According to HSE06-D3(BJ) on r²SCAN+rVV10 geometries, a bilayer of α-In2Se3-type In2S3 (fourfold side up) on α-In2Se3-type In2S3 (fourfold side down) in AbBcA AcBbA stacking (strain: +2% biaxial, stacking order: bottom → top, anions: uppercase) (remark: not checked against measurements; sensitive to the layer spacing, which this method didn't relax) has a relative stacking energy (AbBcA BaCcB set to zero) of 155.26 meV per unit cell.

At the optB86b-vdW level, a bilayer of α-In2Se3-type In2Te3 (fourfold side up) on α-In2Se3-type In2Te3 (fourfold side down) in AbBcA AcBbA stacking (registry given bottom first, anions in caps) (remark: not checked against measurements; a layer's own planes slip at some shifts, so it may keep its form only by symmetry; a layer's own planes begin to slip between the stable stackings; sensitive to the choice of valence shells) shows a relative stacking energy (AbBcA BaCcB set to zero) of 149.96 meV per unit cell.